## low-cristobalite SiO₂ (101) facet carrying trimethylsilyloxy groups at 2.4/nm² and OH at 2.4/nm², C atom (in a molecule with no bond to the surface; bonded to 3 H and C; one of 6 alike) of intact adsorbed Mo(NtBu)2(NMe2)2, adsorption density 0.61 nm⁻²
r2SCAN+rVV10 results
remark: one of several forms of this termination
d_C-H: 1.09 Å
bond distance R(C–C): 1.53 Å
height z (z = 0 at the top heavy atom of the adsorbate-free surface): 3.3 Å

## hydroxylated wurtzite ZnO(0001) with a bridging OH density of 5.6 × 10¹⁴ cm⁻², C atom (bonded to H, N and C; one of 2 alike) of intact adsorbed pyridine, adsorption density 0.92 nm⁻²
r2SCAN+rVV10 results
remark: the slab has an unscreened polarization field; a bond of the surface opens
d_C-H: 1.09 Å
d_C-N: 1.34 Å
bond distance R(C–C): 1.39 Å
height z (z = 0 at the top heavy atom of the adsorbate-free surface): 1.4 Å